Compound & Space group & Case & Method & Remark & Result \\
\hline
PuPt2 & Fd-3m & W substituting for Pu, 1 in 8 & MACE-MPA-0 (machine-learned potential) & - & substitution energy 3.87 eV \\
hexagonal In$_{3}$Zr$_{5}$ & P6$_{3}$/mcm, No. 193 & neutral missing In atom (v$_{\mathrm{In}}$), 32-atom cell, In-rich growth conditions & DFT (LDA) & doubtful: it includes the strain energy of another functional's geometry & E$_{form}$ 3.32 eV \\
tetragonal CoRu$_{3}$Sc$_{4}$ & I4/mmm, No. 139 & neutral missing Sc atom (v$_{\mathrm{Sc}}$), 32-atom host supercell & DFT-r2SCAN & - & near-Fermi-level density of states (DOS, window half-width ≈ 0.4 eV) 0.874 states/eV per atom \\
hexagonal Nb$_{3}$TaZn$_{12}$ & P$\bar{6}$m2, No. 187 & - & SevenNet-l3i5 (machine-learned potential) & - & polycrystalline shear modulus in the Voigt-Reuss-Hill approximation 10.47 GPa; VRH-averaged elastic modulus E 30.18 GPa; single-crystal elastic constant C11 100.2 GPa; single-crystal elastic constant C12 96.50 GPa; single-crystal elastic constant C13 58.17 GPa; single-crystal elastic constant C33 141.8 GPa \\
Pt$_{3}$S$_{2}$Se$_{2}$Te$_{2}$ & - & nanosheet & AM05 & doubtful: it includes the strain energy of another functional's geometry & ΔE$_{mix}$ vs. isostructural 2D Pt$_{3}$S$_{2}$Se$_{4}$ and 2D Pt$_{3}$S$_{2}$Te$_{4}$ 4.545 meV per atom \\
trigonal Br$_{6}$GePb$_{2}$ & P$\bar{3}$1m, No. 162 & nanosheet, 4-layer stack & r2SCAN+rVV10 & - & orientationally averaged effective hole mass (harmonic average) 1.695 m_e \\
BaPdPb3 & Fmm2 & - & DFT-r2SCAN & - & near-Fermi-level density of states (DOS, window half-width ≈ 0.4 eV) 0.376 states/eV per atom \\
cubic HfNiRhSn & F$\bar{4}$3m, No. 216 & (110)-oriented surface, 4.5 Å thick layer & SevenNet-0 (machine-learned potential) & - & surface energy γ 1.04 J/m2 \\